{"compound": "Cr3Se4", "space_group": "C2/m", "system": "(001) surface, 11.2 Å film", "method": "DFT-PBEsol", "γ_surf [J/m²]": 1.2}
{"compound": "Ca₅Si₃", "space_group": "#69", "system": "Si-site Ni (NiSi) (8-fold site), 1 of 12 replaced", "method": "DFT-r2SCAN", "density of states within about 0.4 eV of the Fermi energy [states/eV per atom]": 0.414}
{"compound": "ZrTiGeSi₃", "space_group": "#5", "method": "DFT-PBE", "remark": "doubtful: it includes the strain energy of another functional's geometry", "formation energy per atom [eV/atom]": -0.5}
{"compound": "K₂RhF₆", "system": "thin film exposing the (101̄0) face, thickness ~10 Å, Rb replacing the outermost K atoms", "method": "DFT-PBEsol", "avg. NN distance rNN [Å]": 2.110, "thickness excluding van der Waals radii [Å]": 8.155, "nearest-neighbour distance from a substitution site to the rest of the slab [Å]": 2.762}